{"compound": "a single Ru adatom on Cu(100) with Mo in a quarter of its top layer", "method": "DFT-PBEsol", "remark": "the added element's arrangement is assumed", "ΔE_ex (exchange with a surface atom) [eV]": -0.913}
{"compound": "isolated Cu adatom on W(110) with 25% Pt in the top layer", "method": "r²SCAN+rVV10", "remark": "the added element's arrangement is assumed", "ΔE_ex (exchange with a surface atom) [eV]": -0.057}
{"compound": "a single Mo adatom on Ta(110) with Bi in a quarter of its top layer", "method": "r²SCAN+rVV10", "remark": "the adatom is metastable, as it's lower once it enters or rearranges the surface; the adatom is partly embedded, or the surface buckles under it; the added element's arrangement is assumed", "ΔE_ex (exchange with a surface atom) [eV]": -2.769}
{"compound": "isolated Ru adatom on Mo(110) with 25% Au in the top layer", "method": "r²SCAN+rVV10", "remark": "the added element's arrangement is assumed", "ΔE_ex (exchange with a surface atom) [eV]": -0.692}
{"compound": "Mo_1 on Al(110)", "method": "r²SCAN+rVV10", "remark": "the adatom is metastable, as it's lower once it enters or rearranges the surface", "ΔE_ex (exchange with a surface atom) [eV]": -1.280}
{"compound": "a single Cu adatom on two layers of pseudomorphic Al on Ru(0001)", "method": "r²SCAN+rVV10", "remark": "the adatom is metastable, as it's lower once it enters or rearranges the surface; probably depends on the cell's size; the added element's arrangement is assumed", "ΔE_ex (exchange with a surface atom) [eV]": -2.791}